Calculated properties

Formula & Case & Method & Remark & Result \\
\hline
hydrogen-terminated Si(001)-2×1 surface, in-plane strain +3.0% (positive = tensile) & reaction Ge (second layer) + Si (top layer) → Ge (top layer) + Si (second layer) (direct exchange between the top two layers; the two bonded atoms swap places directly, with no adatom or vacancy to help), surface cell area 2.51 nm² & RPBE//r2SCAN+rVV10 & not checked against measurements & reaction barrier 3.34 eV; reverse barrier 3.23 eV \\
α-cristobalite SiO2(101) with 4.9 Si-H per nm² & etch step (*O)3SiH + HF(g) + H2O(g) → (*O)3SiF + H2(g) + H2O(g) (HF replacing H, with H2O as the proton's relay), 1.63 nm² supercell & transition-state theory on r2SCAN+rVV10 & this method missed its lab check on barriers & common logarithm of the rate coefficient in s⁻¹ for crossing the barrier from the adsorbed state at 25 °C -7.4; common logarithm of the rate coefficient in s⁻¹ for crossing the barrier from the adsorbed state at 250 °C 0.4; common logarithm of the rate coefficient in s⁻¹ for crossing the barrier from the adsorbed state at 600 °C 4.5 \\